Simulation summary

* Ni2Ge (Pnma), (100) surface, no spin: r²SCAN surface energy per unit area 1.37 J/m^2
* La3SnB (100) surface (Pm-3m): r2SCAN+rVV10 surface energy per unit area 0.92 J/m^2
* Ru2Si (Pnma), (001) surface: r²SCAN surface energy per unit area 2.47 J/m^2
* CsTa3Se6 (0001) surface (P-62m), another cut: PBE surface energy per unit area 0.29 J/m^2
* CdIBr (0001) surface (P-3m1): r2SCAN+rVV10 surface energy per unit area 0.11 J/m^2
* OsSi (Pm-3m), (110) surface: PBE surface energy per unit area 1.77 J/m^2
* La2RuIr (I4/mmm), (001) surface: r2SCAN+rVV10 surface energy per unit area 1.17 J/m^2
* La3Mg4Ge4 (001) surface (Immm): r²SCAN surface energy per unit area 0.92 J/m^2
* SnP (I4mm), (211) surface: r2SCAN+rVV10 surface energy per unit area 0.72 J/m^2
* Sr2CuO2Cl (R-3m), (10-14) surface: r2SCAN+rVV10 surface energy per unit area 0.67 J/m^2
* SrNi2B2C (112) surface (I4/mmm), no spin: r²SCAN surface energy per unit area 1.14 J/m^2
* LaPt2Sn2 (P4/nmm), (100) surface: r²SCAN surface energy per unit area 0.99 J/m^2
* wurtzite LaN (11-20) surface: r2SCAN+rVV10 surface energy per unit area 0.98 J/m^2
* Th5Sn3 (10-10) surface (P63/mcm): PBE surface energy per unit area 1.15 J/m^2
* LaPdSb (20-23) surface (P63mc): r2SCAN+rVV10 surface energy per unit area 1.22 J/m^2
* NaHf4Tc3Pd2 (001) surface (P4/mmm): r²SCAN surface energy per unit area 0.60 J/m^2